Calculated properties

cubic OsAl in No. 221, one Br atom captured by the Al monovacancy, bromine with 8 Os and 6 Al in its coordination shell
functional: r²SCAN
Bader charge on Br: -0.16 e
bromine atomic volume V from Bader partitioning: 13.7 Å3